Calculated properties

Formula; System; Method; Remark; Sb 3d5/2 binding energy (referenced to the vacuum level, calibrated to one measured line) [eV]
pristine GaSb(110); "surface Sb atom (bonded to 3 Ga; level with the surface's top heavy atom; one of 6 alike)"; r2SCAN ΔSCF on r2SCAN+rVV10 geometries; "its calibration, in a metal, may not carry over; less sure, as electrons probably drifted into a level that the hole pulls down"; 532.16
gaseous trimethylantimony (SbMe3); Sb atom (bonded to 3 C), in the isolated-molecule limit; r2SCAN ΔSCF on r2SCAN+rVV10 geometries; "its lab check passed, but lacked some of these elements; its calibration, in a metal, may not carry over"; 534.37